Computed values

PET-OMat-S (machine-learned potential) predicts that Ir1 Mo4 Nb2 Pt1 [#6] has a formation enthalpy of -0.21 eV/atom. PBE gives O3 Sc1 Y1 [#156] (1/1 superlattice) an effective mass of electrons of 0.98 m_e. PBEsol predicts that As1 Ga2 N1 [#156] has a DOS within ~0.4 eV of EF of 0.142 states/eV per atom. PET-MAD-S 1.6+D3(BJ) (machine-learned potential) gives a two-dimensional (2D) nanosheet of Hf1 S2 a formation enthalpy of -1.82 eV/atom. r2SCAN predicts that Ge1 Sn1 [#166] has a formation enthalpy of 0.13 eV/atom. LDA predicts that Cl4 Zr1 [#13] has a computed energy gap of 3.45 eV. PBE+D3(BJ) gives S4 Ti1 Zr1 [#164] a VRH shear modulus G of 30.83 GPa, a Young's modulus E in the Hill approximation of 73.85 GPa, a c11 of 140.0 GPa, a c12 of 27.38 GPa, a c13 of 8.03 GPa and a c33 of 50.01 GPa. PBE+D3(BJ) gives Ta2W2Se7S [Cm] (1 + 1 superlattice) a mean interatomic distance between tungsten and its 6 nearest neighbouring atoms of 2.546 Å and a mean interatomic distance between tantalum and its 6 nearest neighbouring atoms of 2.552 Å. MACE-MPA-0 (machine-learned potential) gives As1 P1 Ta2 [#44] a bulk modulus B of 202 GPa. LDA predicts that a two-dimensional (2D) nanosheet of In1 Se1 (double layer, interlayer rotation 180°, Se–Se eclipsed across the interface) has an ionization energy of 5.84 eV. LDA gives a two-dimensional (2D) nanosheet of S2 W1 (double layer, interlayer rotation 180°, S–S eclipsed across the interface) an electron affinity of 4.14 eV. PBE gives RbCaYTe3 [Cmcm] a ρ of 4.098 g/cm^3, a mean nearest-neighbour distance of 3.128 Å, a lattice parameter a of 4.733 Å, a b-axis length of 16.75 Å, a c of 12.21 Å and a mean interatomic distance between rubidium and its 13 nearest neighbouring atoms of 4.246 Å.